Computed values

At the HISS level, missing O atom near the interface of amorphous SiO$_2$ with amorphous InGaZnO$_4$, atomistic model 2 (1.2 Å into the a-InGaZnO$_4$ from interface 1) (remark: one site in one model; shallow levels aren't counted; the defect moves or rebonds away from this site; a lower structure may be missing) shows a most stable charge state over the full E$_F$ range of the a-InGaZnO$_4$ bandgap of 2 e. According to hybrid DFT (HSE06), C interstitial near the amorphous Al$_2$O$_3$/amorphous InGaZnO$_4$ interface (0.8 Å into the amorphous InGaZnO4 from interface 1, bonded to 1 Ga + 1 O at charge +2) (remark: one site in one model; shallow levels aren't counted) has a most stable charge state over the full E$_F$ range of the a-InGaZnO$_4$ bandgap of 2 e.